hybrid DFT (HSE06) predicts that tetragonal V2GdO4 (I41/amd) has an average volume per atom of 11.4 A^3/atom. DFT (r2SCAN) predicts that Ag4Au5Ga2 (Pbam) has an average volume per atom of 17.2 A^3/atom. DFT (r2SCAN) predicts that orthorhombic FeMnB2 (Pmc21) has an average volume per atom of 8.3 A^3/atom. DFT (r2SCAN) predicts that triclinic CdGe2O5 (P-1) has an average volume per atom of 11.2 A^3/atom.